DFT results

compound  system  method  remark  transition level above valence band of In0.5Ga0.5As (+1/0) [eV]
•Ga≡As3 defect near the Al2O3/In0.5Ga0.5As(110) interface  1.1 Å into the In0.5Ga0.5As from interface 1, the upper (110) face of In0.5Ga0.5As against Al2O3  TASK  one site in one model; one charge is only metastable; the same calculation in HSE06 failed its lab check on Si and SiC  0.91